First-principles data

Task: estimate the r²SCAN result for a (1 1 0)-oriented Rh8Cu surface (space group I4/mmm, #139) (slab thickness = 11.3 Å).
Answer: mean distance to the nearest neighbour 2.614 Å, distance between the film's outermost nuclei 9.291 Å and shortest distance between two atoms 2.582 Å

Task: estimate the OFR2 result for Zr4RuOs3Fe4Sn4 (space group P-43m, #215) (remark: doubtful: it includes the strain energy of another functional's geometry).
Answer: formation energy -0.28 eV per atom

Q: What does PBE0 give for Ga3NP2 (space group R3)?
A: The calculated widest gap near the Fermi level is 1.029 eV and the calculated gap between filled and empty levels is 1.029 eV.

Task: estimate the MS2 result for Sn3SiO8 (space group P3m1, #156).
Answer: volume 25.4 Å³ per atom

Q: What does PBEsol+D3 give for Se5S3 (space group P1) (remark: doubtful: the gap is so narrow that the bands may be inverted)?
A: The hole mass (harmonic mean over directions) is 0.247 m_e.

Task: estimate the PBEsol result for a (0001)-oriented Ni3Sn-type UPt3 surface (slab thickness = 5.0 Å).
Answer: work function 4.59 eV

Q: What does PBEsol give for a (110) slab of CrRh4 (approximately 13 Å thick, {210} in cubic notation, with cobalt replacing the outermost rhodium)?
A: The work function is 4.67 eV.

Task: estimate the PBEsol result for a neutral rhodium-on-gold antisite (RhAu) (14-fold site) in Ca4RhAu3 (space group R-3m, #166) (periodic cell with 32 atoms).
Answer: density of states within about 0.4 eV of the Fermi level 0.442 states/eV per atom

Q: What does rev-vdW-DF2 give for RuO2 (space group C2/m, #12)?
A: The density of states within about 0.2 eV of the Fermi level is 0.558 states/eV per atom.

Task: estimate the PBEsol result for a molybdenum dopant on an iron site (MoFe) in ScFeAl5 (space group P4/mmm, #123) (sublattice concentration 1/4).
Answer: substitution energy 1.77 eV

Task: estimate the SCAN result for a 2D sheet of Ge2SeTe (space group Pmc21, #26) (3-layer) (remark: doubtful: the cells may differ in a second way, such as a distortion that only some of them made, so their differences needn't come from the stated change).
Answer: calculated band gap 0.38 eV

Task: estimate the HSE12s result for a (1 0 0)-oriented TaMo surface (space group P4/nmm, #129) (slab thickness = 8.0 Å) (remark: doubtful: it includes the strain energy of another functional's geometry).
Answer: surface energy 3.59 J/m²

Q: What does r²SCAN give for a (1 0 0)-oriented Tb2Ni2Sn surface (space group P4/mbm, #127) (slab thickness = 3.6 Å)?
A: The net magnetic moment is 2.45 μB per atom.

Q: What does LDA give for YZrSe3 (space group P21/m, #11)?
A: The density of states within about 0.2 eV of the Fermi level is 0.588 states/eV per atom.

As measured, MoTe2 (P63/mmc) has an ionisation energy of 4.9 eV ((0001) face, photoemission).
Task: estimate the TASK result for a 2D sheet of MoTe2 (space group P-6m2, #187) (1-layer slab).
Answer: ionization potential 4.80 eV

Task: estimate the r2SCAN+D3(BJ) result for MgGa2Te4 (space group R-3m).
Answer: mean electron effective mass 0.10 electron masses